First-principles data

When TaSiC2(010) in Cm (t_film = 6.5 Å) is calculated with DFT (r2SCAN), the average nearest-neighbour interatomic distance is 1.878 Å, the extent of the slab's atomic coordinates along the surface normal is 5.099 Å and the closest atom–atom distance is 1.778 Å.
We ran DFT (r2SCAN) on BaRhIrSn2(100) in I-4m2 (t_film = 4.4 Å) and found that its average nearest-neighbour interatomic distance is 2.733 Å, its extent of the slab's atomic coordinates along the surface normal is 3.518 Å and its closest atom–atom distance is 2.621 Å.
We ran DFT (r2SCAN) on the (001) surface of Mg4La3 in I4/mmm (16.5 Å film) and found that its average nearest-neighbour interatomic distance is 3.263 Å, its extent of the slab's atomic coordinates along the surface normal is 13.69 Å and its closest atom–atom distance is 3.118 Å.
When CrPt(101) in P4/mmm (t_film = 8.7 Å) is calculated with DFT (PBEsol) (remark: not the ground state; doubtful: the cells may be in different spin or electronic states, so their differences needn't come from the stated change), the average nearest-neighbour interatomic distance is 2.561 Å and the closest atom–atom distance is 2.531 Å.
When AgCdInSe3(010) in Cm (t_film = 4.3 Å) is calculated with hybrid DFT (HSE06), the average nearest-neighbour interatomic distance is 2.545 Å, the extent of the slab's atomic coordinates along the surface normal is 2.912 Å and the closest atom–atom distance is 2.514 Å.
When a (10-10)-cut slab of Ca2Cu3 (about 11 Å thick, with strontium in place of the outermost calcium) is calculated with DFT (PBEsol), the average nearest-neighbour interatomic distance is 2.579 Å, the thickness d from the bottommost to the topmost atom is 9.391 Å and the separation between a replacement atom and the closest atom in the rest of the thin film is 2.964 Å.
We ran DFT (r2SCAN) on Zr4TiC5(110) in I4/mmm (t_film = 4.6 Å) and found that its average nearest-neighbour interatomic distance is 2.174 Å, its extent of the slab's atomic coordinates along the surface normal is 2.256 Å and its closest atom–atom distance is 1.993 Å.
We ran hybrid DFT (HSE06) on LaCrS3(001) in Pnma (t_film = 13.0 Å) and found that its average nearest-neighbour interatomic distance is 2.513 Å, its extent of the slab's atomic coordinates along the surface normal is 12.25 Å and its closest atom–atom distance is 2.403 Å.
We ran r²SCAN+D3(BJ) on a 2D sheet of WSSe in Pmma (1L) and found that its average nearest-neighbour interatomic distance is 2.444 Å, its thickness d from the bottommost to the topmost atom is 3.363 Å, its lattice constant a is 3.235 Å and its lattice parameter b is 5.598 Å.
We ran DFT (r2SCAN) on La6Te3SeS2(010) in C2/m (t_film = 19.3 Å) and found that its average nearest-neighbour interatomic distance is 3.011 Å, its extent of the slab's atomic coordinates along the surface normal is 17.92 Å and its closest atom–atom distance is 2.897 Å.
When CrRh2(001) in I41/amd (t_film = 5.6 Å) is calculated with DFT (PBEsol), the average nearest-neighbour interatomic distance is 2.590 Å, the extent of the slab's atomic coordinates along the surface normal is 3.780 Å and the closest atom–atom distance is 2.571 Å.
When Ti2MoAl(110) in P4/mmm (t_film = 6.8 Å) is calculated with DFT (r2SCAN), the average nearest-neighbour interatomic distance is 2.680 Å, the extent of the slab's atomic coordinates along the surface normal is 4.687 Å and the closest atom–atom distance is 2.621 Å.